First-principles data

Calculations on Ca1 Cd1 Mg2 S4 (Cm) with PBEsol yield an enthalpy of formation of -1.31 eV per atom.
With PET-OMat-S (machine-learned potential), we obtain for ordered PbGe0.5Si2.5 (Cmm2) (remark: without LO-TO splitting) a highest-frequency Γ mode without LO–TO splitting of 425 cm^-1.
Calculations on La1 Na1 O6 Zr2 (P4/mmm) (under 4 GPa) with HSE06@PBE yield a calculated min. direct gap of 5.265 eV.
Calculations on an isolated sheet of ordered Mg0.5Zn0.5Br2 with PBEsol yield an E_vac − E_CBM of 3.58 eV.
With LDA, we obtain for Ge1 S1 Se1 (P3m1) a bulk modulus K of 40 GPa.
Calculations on Al1 Sb1 ((111)-plane biaxial strain: +3%) with r2SCAN yield a calculated electronic band gap of 1.00 eV. As measured, unstrained Al1 Sb1 (F-43m) has a band gap of 1.58 eV (indirect).
With PBEsol, we obtain for Sb1 Se5 Ta1 (I4mm) an atomic volume of 44.7 Å3/atom.
Calculations on In2 N5 Sc2 Y1 (R-3m) with PBE yield a hole effective mass m_h* harmonically averaged over directions of 0.424 m_0.
With r2SCAN, we obtain for Cu1 Mg3 O4 (Pm-3m) ((001)-plane biaxial strain: -1%) a DOS within ~0.2 eV of E_F of 0.167 states/eV per atom, a ΔE vs. the undeformed cell of 2.226 meV atom⁻¹ and a mean in-plane stress (negative in compression) of -3.483 GPa.
With SevenNet-l3i5+D3(BJ) (machine-learned potential), we obtain for Ga4TeSe3 (P3m1) (-1.2% uniaxial strain along [11-20]) an atomic volume of 26.1 Å3/atom.
Calculations on As2 B1 In2 Sb1 (Imm2) with PBEsol yield an atomic volume of 24.3 Å3/atom.
With PET-MAD-S 1.6 (machine-learned potential), we obtain for C2 Cr1 Ti1 (R-3m) ((0001)-plane biaxial strain: -0.8%) a ΔE vs. the undeformed cell of 1.999 meV atom⁻¹ and a mean in-plane stress (negative in compression) of -4.425 GPa.